DFT results

monoclinic Co2P2O7·2H2O (space group P21/c) / r2SCAN+U shifted to the HSE06 gap / photon energy hν at the 1 per micron onset of direct absorption: 4.97 eV / calculated offset of the absorption onset above the band gap: 0.09 eV / photon energy hν at the 10 per micron onset of direct absorption: 7.08 eV / direct absorption coefficient at 589 nm: 0.00 per μm / theoretical maximum power conversion efficiency of a 0.5 μm thick solar cell from direct absorption: 0.0 %
triclinic K2CuCr2O8·2H2O (space group P-1) / r2SCAN shifted to the HSE06 gap / photon energy hν at the 1 per micron onset of direct absorption: 3.82 eV / calculated offset of the absorption onset above the band gap: 0.01 eV / photon energy hν at the 10 per micron onset of direct absorption: 4.88 eV / direct absorption coefficient at 589 nm: 0.00 per μm / theoretical maximum power conversion efficiency of a 0.5 μm thick solar cell from direct absorption: 0.1 %
rhombohedral K3Ac3NpO8 (space group R-3m) / r2SCAN shifted to the HSE06 gap / photon energy hν at the 1 per micron onset of direct absorption: 2.94 eV / calculated offset of the absorption onset above the band gap: 0.04 eV / photon energy hν at the 10 per micron onset of direct absorption: 5.71 eV / direct absorption coefficient at 589 nm: 0.00 per μm / theoretical maximum power conversion efficiency of a 0.5 μm thick solar cell from direct absorption: 3.2 %
ZrNb(PO4)3 (space group R3c) / r2SCAN shifted to the HSE06 gap / photon energy hν at the 1 per micron onset of direct absorption: 4.69 eV / calculated offset of the absorption onset above the band gap: 0.04 eV / photon energy hν at the 10 per micron onset of direct absorption: 4.96 eV / direct absorption coefficient at 589 nm: 0.00 per μm / theoretical maximum power conversion efficiency of a 0.5 μm thick solar cell from direct absorption: 0.0 %
KBiVBr6 (space group P-31c) / r2SCAN+U+rVV10 shifted to the HSE06 gap / photon energy hν at the 1 per micron onset of direct absorption: 3.21 eV / calculated offset of the absorption onset above the band gap: 0.11 eV / photon energy hν at the 10 per micron onset of direct absorption: 3.52 eV / direct absorption coefficient at 589 nm: 0.00 per μm / theoretical maximum power conversion efficiency of a 0.5 μm thick solar cell from direct absorption: 2.6 %
Cs2LiCl3 (space group Cmcm) / r2SCAN+rVV10 shifted to the HSE06 gap / photon energy hν at the 1 per micron onset of direct absorption: 6.71 eV / calculated offset of the absorption onset above the band gap: 0.08 eV / photon energy hν at the 10 per micron onset of direct absorption: 7.42 eV / direct absorption coefficient at 589 nm: 0.00 per μm / theoretical maximum power conversion efficiency of a 0.5 μm thick solar cell from direct absorption: 0.0 %
tetragonal LiUO2(AsO4)·4H2O (space group P4/n) / r2SCAN+rVV10 shifted to the HSE06 gap / photon energy hν at the 1 per micron onset of direct absorption: 5.34 eV / calculated offset of the absorption onset above the band gap: 0.32 eV / photon energy hν at the 10 per micron onset of direct absorption: 6.00 eV / direct absorption coefficient at 589 nm: 0.00 per μm / theoretical maximum power conversion efficiency of a 0.5 μm thick solar cell from direct absorption: 0.0 %
KAg2Cl3 (space group Cmcm) / r2SCAN+rVV10 shifted to the HSE06 gap / photon energy hν at the 1 per micron onset of direct absorption: 3.72 eV / calculated offset of the absorption onset above the band gap: 0.40 eV / photon energy hν at the 10 per micron onset of direct absorption: 5.11 eV / direct absorption coefficient at 589 nm: 0.00 per μm / theoretical maximum power conversion efficiency of a 0.5 μm thick solar cell from direct absorption: 0.5 %
orthorhombic NaAgCaBr4 (space group Imma) / r2SCAN+rVV10 shifted to the HSE06 gap / photon energy hν at the 1 per micron onset of direct absorption: 4.37 eV / calculated offset of the absorption onset above the band gap: 0.05 eV / photon energy hν at the 10 per micron onset of direct absorption: 5.40 eV / direct absorption coefficient at 589 nm: 0.00 per μm / theoretical maximum power conversion efficiency of a 0.5 μm thick solar cell from direct absorption: 0.0 %
triclinic C13H21Cl2FN2Pd (space group P-1) / r2SCAN+rVV10 shifted to the HSE06 gap / photon energy hν at the 1 per micron onset of direct absorption: 4.60 eV / calculated offset of the absorption onset above the band gap: 0.04 eV / photon energy hν at the 10 per micron onset of direct absorption: 4.81 eV / direct absorption coefficient at 589 nm: 0.00 per μm / theoretical maximum power conversion efficiency of a 0.5 μm thick solar cell from direct absorption: 0.0 %
monoclinic Ag2HfAs2O6 (space group C2/m) / r2SCAN shifted to the HSE06 gap / photon energy hν at the 1 per micron onset of direct absorption: 3.91 eV / calculated offset of the absorption onset above the band gap: 0.87 eV / photon energy hν at the 10 per micron onset of direct absorption: 4.38 eV / direct absorption coefficient at 589 nm: 0.00 per μm / theoretical maximum power conversion efficiency of a 0.5 μm thick solar cell from direct absorption: 0.1 %
monoclinic C10H16O5 (space group P21) / r2SCAN+rVV10 shifted to the HSE06 gap / photon energy hν at the 1 per micron onset of direct absorption: 5.88 eV / calculated offset of the absorption onset above the band gap: 0.01 eV / photon energy hν at the 10 per micron onset of direct absorption: 5.89 eV / direct absorption coefficient at 589 nm: 0.00 per μm / theoretical maximum power conversion efficiency of a 0.5 μm thick solar cell from direct absorption: 0.0 %